PBE0@PBE gives an atomically thin sheet of BiSbTe3 (-0.5% biaxial strain in its plane) a theoretical lowest direct bandgap of 1.942 eV.
PBE gives vacancy-ordered double perovskite Rb2SeBr6 (Fm-3m) (on the lattice of K2SeBr6) a theoretical lowest direct bandgap of 1.969 eV.
PBE0@PBE predicts that octalithium plumbate (R-3) (+1.6% uniaxial strain along [0001]) has a theoretical lowest direct bandgap of 4.834 eV.
mBJ gives Sn2GeSe6 (C2/m) (-1.2% biaxial strain in the (001) plane) a theoretical lowest direct bandgap of 0.721 eV.
PBEsol0 predicts that Li8O3S (P-42m) has a theoretical lowest direct bandgap of 4.463 eV.
HSEsol predicts that ordered GaP0.5Sb0.5 (P-4m2) (+3% biaxial strain in the (001) plane, other dimensions held) has a theoretical lowest direct bandgap of 0.636 eV.
HSE06 gives gallium niobate (P-4m2) a theoretical lowest direct bandgap of 3.743 eV.
HSE06@PBE predicts that 8H-silicon carbide (-1.5% biaxial strain in the (10-10) plane) has a theoretical lowest direct bandgap of 3.841 eV. When unstrained SiC (cubic, F-43m) is measured, the smallest direct gap is 6.0 eV (300 K).